First-principles data

KAlSe2 [I4/mcm] by optB88-vdW => E_f -1.31 eV/atom